Calculated properties

Compound  System  Method  Remark  Result
reaction Ta((CH3)3CN)(HN(CH3)2)(N(CH3)2)N* → Ta((CH3)3CN)(N(CH3)2)N* + HN(CH3)2* on N-terminated ε-TaN(10-11)  -  rev-vdW-DF2  this method puts whole depositions too far uphill  surface reaction energy ΔE, each adsorbate in its own cell -0.88 eV
reaction Zr(N(CH3)2)3(Cp)* → Zr(N(CH3)2)2(Cp)* + N(CH3)2* on Si-terminated ZrSi2(021) (axes c < a < b)  -  optB88-vdW//rev-vdW-DF2  this method puts whole depositions too far uphill  surface reaction energy ΔE, each adsorbate in its own cell -1.91 eV
Al(CH3)2Cl2_ads + Cu_ads → Al(CH3)Cl2_ads + Cu(CH3)_ads on the η2-CuAl(001) surface (axes b < c < a) terminated by both Al and Cu  -  optB88-vdW//rev-vdW-DF2  this method puts whole depositions too far uphill  surface reaction energy ΔE, each adsorbate in its own cell -0.50 eV
clean Pt(111)  reaction SiH4 → SiH3* + H* (dissociative adsorption), 1.07 nm² cell  rev-vdW-DF2//r2SCAN+rVV10  not checked against measurements; its electronic state is in doubt  E_rxn at the most stable site found (product vs. separated reactants) -1.66 eV
amorphous form of ZrF4  ligand transfer F* + Hhfac → hfac* + HF, which hands hfac to a top Zr atom (originally bonded to 6 F), 1.39 nm² cell  r2SCAN+rVV10  not checked against measurements; one site of one small amorphous model; other bonds change too  net reaction energy including product desorption, relative to the separated reactants -0.01 eV; energy to desorb the gaseous product 0.72 eV
hydroxylated hexagonal La2O3(0001), with 10.0 OH per nm²  reaction OH* + phenol → OPh* + H2O (surface group's replacement), 1.20 nm² cell  r2SCAN+rVV10  not checked against measurements; the product isn't quite the equation's  overall reaction energy, from separated reactants to separated products -0.62 eV; energy change from separated reactants to products still adsorbed on the surface -1.32 eV; desorption energy of the volatile product 0.71 eV
GaN(0001):OH/H2O (3:1 over the surface Ga atoms)  reaction O-H* + InMe3 → O-InMe2* + CH4 (first ligand exchange), 1.05 nm² cell  rev-vdW-DF2//r2SCAN+rVV10  not checked against measurements; the polar slab has an unscreened field  reaction energy at the most stable site found, from separated reactants to separated products -1.97 eV
bare Au(111)  etch step ClF3(g) → ClF2 (on 2 Au) + F (on 2 Au) (ClF3 breaking its Cl-F bond), 1.16 nm² cell  rev-vdW-DF2//r2SCAN+rVV10  not checked against measurements  energy change from the separated reactants to the product -2.53 eV
otherwise clean silicon (001)-(2×1) surface  reaction SiHCl2* → SiHCl* + Cl* (decomposition of an adsorbed fragment; the group's Cl moves to a surface Si atom that is three or more bonds from its site, and its Si atom bonds to a surface Si atom that is two bonds from its site) at the two atoms of one dimer (Si-SiHCl2 and Si-H), 2.36 nm² cell  HSE06-D3(BJ)//r2SCAN+rVV10  not checked against measurements; the reference surface relaxed to a lower form  ΔE_rxn, product at the best site found -0.76 eV
reaction SiHC(CH3)(NCH3)2* → Me-amd* + SiH* on Co(0001)  Me-amd: N,N'-dimethylacetamidinate  optB88-vdW//rev-vdW-DF2  not checked against measurements  surface reaction energy ΔE, each adsorbate in its own cell -1.68 eV
Cl loss from SiH3Cl* to give SiH3* and Cl* on the Si-terminated (110) facet of Mo3Si already carrying 7.4 Br adatoms per nm²  1.35 nm² cell  rev-vdW-DF2  not checked against measurements; the layer rearranges into a higher form than its reference, and a lower one may exist; an adsorbed state may be short-lived  surface reaction energy ΔE, each adsorbate in its own cell 1.13 eV
RuAl(110) with 9.0 F per nm² on the terrace  etch step *RuF4 + *F → RuF5(g) (the Ru is an adatom, and takes F from the terrace), 1.00 nm² cell  RPBE//r2SCAN+rVV10  not checked against measurements; its electronic state is in doubt; r2SCAN+rVV10's magnetism here may be an artefact; the initial surface has a lower form  reaction energy, final state the adsorbed product in its most stable form found 0.01 eV
elementary step Mo(CO)2* → Mo(CO)* + CO* on Mo(110) at an C precoverage of 11.6 nm⁻²  1.12 nm² cell  RPBE//rev-vdW-DF2  this method puts whole depositions too far uphill; the surface itself rearranges; the layer rearranges into a lower form than its reference; the layer has a lower arrangement that the search missed; the search may have missed a lower arrangement of the layer; may include a further rebuilding of the surface  surface reaction energy ΔE, each adsorbate in its own cell 0.29 eV
the reaction HfI2* → HfI* + I* on Hf/N-terminated HfN(100)  -  optB88-vdW//rev-vdW-DF2  this method puts whole depositions too far uphill  surface reaction energy ΔE, each adsorbate in its own cell 0.66 eV
the reaction SiCl2I* → SiClI* + Cl* on Ni/Si-terminated NiSi(010) (axes b < a < c)  -  RPBE//rev-vdW-DF2  not checked against measurements  surface reaction energy ΔE, each adsorbate in its own cell -0.74 eV
the reaction Al(dmap)Cl2* → Al(dmap)Cl* + Cl* on Al-terminated NiAl(100)  dmap: 1-dimethylamino-2-propoxide  optB88-vdW//rev-vdW-DF2  this method puts whole depositions too far uphill  surface reaction energy ΔE, each adsorbate in its own cell -0.15 eV